| formula | symmetry | case | theory | remark | result | experiment |
|---|---|---|---|---|---|---|
| rhombohedral CsGeBr3 | R3m | -1% biaxial strain in the (0001) plane | PBE | doubtful | mean electronic dielectric constant ε_∞ 4.090; polarization-averaged long-wavelength refractive index 2.022 | - |
| tetragonal ordered Ge0.5Si2.5N4 | I-4 | - | LDA | - | mean electronic dielectric constant ε_∞ 4.845; polarization-averaged long-wavelength refractive index 2.201; birefringence Δn (n_e − n_o) 0.001 | - |
| hexagonal PbHgSeTe | P6_3mc | +2.4% biaxial strain in the (0001) plane | PBE+D3(BJ) | doubtful | mean electronic dielectric constant ε_∞ 14.03; polarization-averaged long-wavelength refractive index 3.745 | - |
| trigonal ordered In0.25Ga0.75Se0.75S0.25 | P3m1 | - | PBE+D3(BJ) | doubtful | mean electronic dielectric constant ε_∞ 8.023; polarization-averaged long-wavelength refractive index 2.832 | - |
| orthorhombic ordered W0.5Mo0.5O3 | Amm2 | at 6 GPa | PBE | - | mean electronic dielectric constant ε_∞ 6.094; polarization-averaged long-wavelength refractive index 2.469 | - |
| LiBiTe2 | R-3m | - | PBE | doubtful | mean electronic dielectric constant ε_∞ 16.48; polarization-averaged long-wavelength refractive index 4.060 | - |
| tetragonal CaF2 | P4_2/mnm | - | r2SCAN | - | mean electronic dielectric constant ε_∞ 2.029; polarization-averaged long-wavelength refractive index 1.424; birefringence Δn (n_e − n_o) 0.032 | CaF2 (Fm-3m): refractive index = 1.42 (approximate, infrared), size of the birefringence = 0.0025 (evaporated film, from columnar microstructure, optic axis normal to film); CaF2 (fluorite, Fm-3m): electronic permittivity = 2.06 (above 10^12 Hz) |
| hexagonal HfSiC2 | P6_3mc | - | LDA | doubtful | mean electronic dielectric constant ε_∞ 12.64; polarization-averaged long-wavelength refractive index 3.555 | - |